First-principles data

monoclinic HfO2 (P21/c), interstitial N, net spin 1 μB at charge -2 and 0 μB at charge -3 by HSE06 (remark: one charge is never the lowest (negative U); the same atoms are lower as another defect; the carrier changes its orbital on the way; the host also self-traps holes; such barriers missed their lab check, and real ones can be far lower) => hole capture barrier from Marcus theory (initial charge state -3) 0.21 eV
β-Si3N4 (No. 176), native silicon interstitial, total spin moment of 0 μB in the -2 charge state and 1 μB in the -3 charge state by DD-r²SCAN (remark: a lower electronic state was found; such barriers missed their lab check, and real ones can be far lower) => Marcus barrier for electron capture in charge state -2 0.01 eV, hole capture barrier from Marcus theory (initial charge state -3) 2.13 eV
beta-Ga2O3 (No. 12), carbon interstitial defect, total spin moment of 0 μB in the +2 charge state and 1 μB in the +1 charge state by r2SCAN (remark: one charge is never the lowest (negative U); the host also self-traps holes; from an extrapolated curve; such barriers missed their lab check, and real ones can be far lower) => hole capture barrier from Marcus theory (initial charge state +1) 0.43 eV
4H-SiC, mercury substituting for silicon, hexagonal Si site, spin moment 2 μB in charge state 0 and 1 μB in charge state -1 by r2SCAN (remark: the carrier changes its orbital on the way; such barriers missed their lab check, and real ones can be far lower) => hole capture barrier from Marcus theory (initial charge state -1) 0.30 eV
diamond cubic Si, boron-vacancy complex (B_Si–Va_Si), total spin moment of 1 μB in the 0 charge state and 2 μB in the -1 charge state by HISS (remark: the spin is unsure; the carrier changes its orbital on the way; such barriers missed their lab check, and real ones can be far lower) => Marcus barrier for electron capture in charge state 0 0.09 eV, hole capture barrier from Marcus theory (initial charge state -1) 0.52 eV
quartz (SiO2) (No. 154), gold substituting for silicon, total spin moment of 1 μB in the 0 charge state and 0 μB in the -1 charge state by r2SCAN (remark: such barriers missed their lab check, and real ones can be far lower) => hole capture barrier from Marcus theory (initial charge state -1) 0.21 eV